First-principles data

* V_O defect in the interface region of Al2O3 on Al0.25Ga0.75N(0001), z = 0.8 Å into the a-Al2O3 from interface 1, Al0.25Ga0.75N Ga face (0001) against amorphous Al2O3, coordinated by 2 Al and 1 Ga: hybrid DFT (HSE06) (remark: one site in one model; a metastable level; a lower structure may be missing; this method missed its lab check) position of the vertical +2 → +1 level above the top of the valence band of Al0.25Ga0.75N 3.70 eV, energy gained by relaxing the defect in charge state +1 from the geometry of charge state +2 1.42 eV, position of the vertical +1 → +2 level above the top of the valence band of Al0.25Ga0.75N 0.86 eV, energy gained by relaxing the defect in charge state +2 from the geometry of charge state +1 1.43 eV, ΔQ = (Σ m_i ΔR_i²)^½ between charge states +2 and +1 4.7 amu^½ Å
* beta-Ga2O3, Hf-O pair (Hf(Ga)–O(i)), charge +1, on the Ga site with 6 O at 1.94 to 2.07 Å and the O site with 3 Ga at 1.84 to 1.94 Å, atom: Ga with 5 O at 1.82 to 2.05 Å, 2.1 Å from the defect: DFT (r2SCAN) net Bader charge on Ga in the ground state 1.96 e, change in Ga Bader charge relative to the perfect crystal 0.05 e
* monoclinic HfO2 in P21/c, W on Hf's site next to Zr on Hf's site, charge 0, spin 1, about C1 symmetry, nucleus: O with 1 W at 2.13 Å and 3 Hf at 2.14 to 2.25 Å, 2.13 Å from the atom with the most spin: r²SCAN on HSE06 geometries C_Q(¹⁷O) -2.00 MHz, spin-up minus spin-down electron count in the atom's Voronoi cell 0.059 electrons
* Br-terminated Si(001)-(2×1), neutral Ga atom on Si's site, 2.36 nm² surface cell: r²SCAN+rVV10 (remark: this method missed its lab check) E(layer 6) − E(layer 9) -0.02 eV, energy of segregation from the ninth to the first atomic layer, with the Br of that site evolved as ½ Br2 gas, negative when favourable 1.14 eV
* pristine AlN (10-10) facet, Cl atom (bonded to N of the surface) of reacted Cl2 (split into Cl (on Al) and Cl (on N)), adsorption density 1.08 nm⁻²: HSE06 ΔSCF on r²SCAN+rVV10 geometries (remark: its lab check passed, but had no case like this; other products may be lower; less sure, as electrons probably drifted into a level that the hole pulls down) Cl 2p3/2 core-level binding energy (CLBE, from the surface's pre-adsorption vacuum level, aligned to one measured peak) 205.61 eV
* MgF2 (110) surface, ligand transfer F* + AlCl3 → Cl* + AlFCl2, which hands Cl to a top Mg atom (originally bonded to 5 F), 1.58 nm² surface cell: HSE06-D3(BJ)//r²SCAN+rVV10 (remark: r2SCAN+rVV10 missed its lab check on barriers; no saddle was found; the ligand ends on another atom) intrinsic activation energy (relative to the adsorbed reactant) 2.52 eV
* H2O2 adsorbate on Ir(111) predosed with 1.9 hfac per square nanometre, 1.61 nm² cell, hfac: hexafluoroacetylacetonate: RPBE//rev-vdW-DF2 (remark: the same calculation in rev-vdW-DF2 missed its lab check on clean surfaces; an adsorbed state may be short-lived; the clean surface's cell may differ in width) adsorption energy penalty vs. the clean surface (positive = weaker binding) 0.35 eV
* amorphous InGaZnO4 (quenching rate = 270 K/ps) with one O atom replaced by Cl, O site, d(O–Zn) = 1.87, 1.98 Å and d(O–In) = 2.08, 2.22 Å in the defect-free cell, E_F = E_CBM, chemical potentials from ½Cl2 and ½O2: HSE06 (relaxed in HSE06) (remark: a learned potential made the glass; not checked against measurements; one site in one model; includes a lasting rearrangement of the glass) defect formation energy E^f[X^q] for q = +1 0.90 eV
* hydroxylated bixbyite In2O3(111), with 3.4 bridging OH per nm², surface O atom (bonded to H and In, and to Al of the adsorbate; 0.8 Å above the adsorbate-free surface's top heavy atom) beside the adsorbed product of the step O-H* + AlCl3 → O-AlCl2* + HCl, coverage 0.56 per nm²: PBEsol ΔSCF on r²SCAN+rVV10 geometries (remark: its lab check passed, but had no case like this; the product may have lower forms) O 1s core-level binding energy (CLBE, from the surface's pre-adsorption vacuum level, aligned to one measured peak) 536.61 eV, XPS chemical shift of O 1s from the substrate component 2.55 eV
* InGaZnO4:Sc (R3m, 11.1% substitution on the Zn site, [Sc] = 1.4×10²¹ cm⁻³), periodically doped crystal, Ga and Zn segregated by layer, neutral dopants, cell held at the pristine r2SCAN size and shape, no spin-orbit interaction: TASK on r²SCAN geometries (remark: not checked against measurements) E_F relative to the CB edge 1.226 eV
* hydrogenated a-Si containing 10 atomic percent hydrogen (represented by H12Si108), reaction Si-Si + CH3OH → Si-OCH3 + H-Si of one molecule with one Si-Si bond, at one 2.47 Å bond selected for its low-energy transition state, attacked Si coordinated to 4 Si, leaving Si to 4 Si at 102°, 104° and 135° to that bond: PBE0-D3(BJ) on r²SCAN+rVV10 geometries (remark: not checked against measurements; a learned potential made the glass; other bonds change too; some cells of the glass have a lower form) reactant complex energy with respect to the isolated molecule and the empty glass -0.61 eV
* Sr- and Mo-codoped o-HfO2 (Pca2₁), Sr at 3.12% and Mo at 3.12% of the cation sublattice, zero external stress, one Hf30SrMoO64 SQS supercell, one domain, index 1 for the long axis and 3 for the polar axis, pointing along P relative to fluorite: r²SCAN+rVV10 (remark: not checked against measurements) d33 -2.2 pm/V, d31 -4.9 pm/V, d32 -1.7 pm/V, d15 -3.2 pm/V, d24 7.6 pm/V, effective piezoelectric coefficient d33,f of a clamped film along c -4.09 pm/V
* Ni(N,N,N',N'-tetramethylethylenediamine)Cl2* + Al(CH3)2* → Ni(N,N,N',N'-tetramethylethylenediamine)Cl* + Al(CH3)2Cl* on Al-terminated NiAl(100), tmeda: tetramethylethylenediamine: harmonic transition-state theory on rev-vdW-DF2 (remark: this method missed its lab check on barriers; the barrier may be far too high, as the path may not begin at the reactant's lowest pose; only an estimate, as no saddle converged) log10 k_fwd (s⁻¹ per site, unit coverages) at 200 °C 3.6, log10 k_fwd (s⁻¹ per site, unit coverages) at 300 °C 5.3, log10 k_fwd (s⁻¹ per site, unit coverages) at 400 °C 6.5, log10(k_rev/s⁻¹) at 300 °C, per site at unit coverages 4.5
* zinc-blende Si0.5Ge0.5 in F-43m, interstitial Co atom (Co(i)), an ordered alloy, charge 0, spin 3/2, about Td symmetry, nucleus: Si with 4 Ge at 2.40 Å, 9.9 Å from the atom with the most spin, mean of 12 alike: DD-PBE0 on HSE06 geometries (remark: the isotropic part lacks core polarization) ²⁹Si Fermi contact term -1.15 MHz, ²⁹Si anisotropic hyperfine parameter b (with A∥ = a + 2b) -0.09 MHz
* Al2O3 (amorphous, bare surface), Al atom (bonded to 3 C, and to O of the surface) of intact adsorbed AlMe3, adsorption density 0.90 nm⁻²: HSE06 ΔSCF on r²SCAN+rVV10 geometries (remark: not checked against measurements; one small patch, and a learned potential made the glass; at best metastable, as a reacted form is lower) XPS chemical shift of Al 2p3/2 with respect to Al bound to 3 C in gaseous trimethylaluminium -0.32 eV
* W in Pm-3n, A15-type structure, fully relaxed shear deformation in the (001)[110] system: DFT (PBEsol) (remark: not checked against measurements; in r2SCAN an instability sets in before the peak) engineering shear strain at peak shear stress 42 %
* single S atom adsorbed on clean InP(110): HSE06//r²SCAN+rVV10 (remark: the same calculation in r2SCAN+rVV10 missed its lab check on barriers; probably depends on the cell's size) hopping diffusion barrier E_hop along the next-easiest direction after the easiest 1.081 eV
* (101)-oriented SiO2 in the alpha-cristobalite phase with 4.9 surface Cl atoms per nm², etch step (*O)SiCl3 + HF(g) → *OH + SiCl3F(g) (HF breaking the last Si-O back bond; once the site has reacted with 2 HCl), 1.63 nm² surface cell: transition-state theory on HSE06-D3(BJ)//r²SCAN+rVV10 with a ωB97M-V cluster correction (remark: r2SCAN+rVV10 missed its lab check on barriers) base-10 logarithm of the reaction rate in s⁻¹ per unoccupied site, starting from the gaseous reactant at 1 Torr and 25 °C -8.3, base-10 logarithm of the reaction rate in s⁻¹ per unoccupied site, starting from the gaseous reactant at 1 Torr and 250 °C -3.8, base-10 logarithm of the reaction rate in s⁻¹ per unoccupied site, starting from the gaseous reactant at 1 Torr and 600 °C -1.4, log10 of the rate constant in s⁻¹ for reaction from the adsorbed state at 25 °C -1.5, log10 of the rate constant in s⁻¹ for reaction from the adsorbed state at 250 °C 4.5
* gaseous GeCl4, name: germanium tetrachloride: binary-encounter-Bethe (BEB) theory on G0W0 levels//ωB97X-D3(BJ) (remark: not checked against measurements) electron energy E_max at peak ionization cross section 68 eV
* HCl-exposed hydroxylated m-ZrO2(001) (starting surface 7.5 bridging OH/nm², HCl uptake 3.7 per nm²), removal of one surface atom as H2O(g), 1.07 nm² surface cell: r²SCAN+rVV10 (remark: not checked against measurements; an upper bound) lowest-energy removal cost among the sites examined, any ligands taken off the surface 1.62 eV
* gaseous SeCl(NEtMe), name: chloro(ethylmethylamido)selenium: binary-encounter-Bethe (BEB) theory on G0W0 levels//ωB97X-D3(BJ) (remark: not checked against measurements) electron-impact TICS at 70 eV 19.1 Å², electron-impact TICS at 100 eV 18.3 Å², electron-impact TICS at 200 eV 14.2 Å², electron-impact TICS at 500 eV 8.14 Å², electron-impact TICS at 1000 eV 4.89 Å²
* antipolar orthorhombic Pbca ZrO2 with cation fractions of 6.25% lanthanum and 6.25% vanadium, zero stress, one Zr28La2V2O64 special quasirandom structure (SQS): r²SCAN+rVV10 O effective coordination number 3.2, average bond length of O 2.122 angstrom
* the gas-phase protolysis AlH(CH3)2 + CH3CH2OH → AlH(CH3CH2O)(CH3) + CH4: ωB97X-D3(BJ) bond length r(Al–C) (reactant 1, reacting bond) 1.95 angstrom, Mayer bond order of the reacting Al-C bond in the first reactant 1.06, first reactant's Hirshfeld charge on aluminum 0.55 e, reacting H-O bond distance in reactant 2 0.96 angstrom, H-O Mayer BO (reacting bond, reactant 2) 0.98
* Al-vacancy defect near the interface of pseudomorphically strained Al0.5Ga0.5N on GaN(0001), in Al0.5Ga0.5N, 6.0 Å from interface 2 (GaN (000-1), N face, against Al0.5Ga0.5N), 4 N neighbours: TASK (remark: one site in one model; a metastable level in HSE06; the defect moves or rebonds away from this site; includes a wider rearrangement of the stack; not converged with the cell's size; the same calculation in HSE06 missed its lab check) E_t − E_v (+3/+2), GaN 0.35 eV